Simulation summary

Q: What does DFT (r2SCAN) give for B incorporated on the Ge sublattice in α-quartz GeO$_2$ (charge -1, C2 symmetry, local vibrational mode: the 3rd highest of 4, in a phonon gap) (remark: its lab check passed, but had no case like this)?
A: The isotope shift of the harmonic wavenumber (¹⁰B in place of ¹¹B at the defect's B) is 11.9 cm-1.

Q: What does optB86b-vdW on r2SCAN geometries give for hafnium impurity atoms dissolved in NiSi (space group Pnma, orthorhombic) (chemical-potential range limited by precipitation of the pure elements or by vacancies forming spontaneously, without other compounds as competing phases) (remark: the same calculation in r2SCAN missed its lab check; this route is in doubt)?
A: The equilibrium activation energy of diffusion by Ni vacancies, from its most stable site (Ni-rich) is 5.77 eV and the equilibrium activation energy of diffusion by Ni vacancies, from its most stable site (Si-rich) is 2.83 eV.

Q: What does hybrid DFT (HSE06) give for a pair made of N incorporated on the O sublattice and Zn incorporated on the In sublattice in bixbyite In$_2$O$_3$ (space group Ia-3, cubic) (charge -1, spin 1/2, on the In site with 6 O at a mean 2.19 Å, about C1 symmetry, nucleus: Zn with 5 O at 2.01 to 2.22 Å, part of the defect, 2.63 Å from the atom with the most spin)?
A: The net spin on the atom (in its Voronoi cell) is 0.016 electrons, the net s spin on the atom (in its PAW sphere) is -0.003 electrons and the net d spin on the atom (in its PAW sphere) is 0.010 electrons.

Q: What does r2SCAN on HSE06 geometries give for Sr on Ga's site in β-Ga2O3 (space group C2/m) (charge 0, spin 1/2, on the Ga site with 6 O at a mean 2.00 Å, about C1 symmetry, nucleus: Sr with 7 O at 2.25 to 2.95 Å, part of the defect, 2.39 Å from the atom with the most spin) (remark: a lower, rearranged state exists)?
A: The quadrupole coupling eQVzz/h of ⁸⁷Sr is 77.7 MHz and the net spin on the atom (in its Voronoi cell) is 0.011 electrons.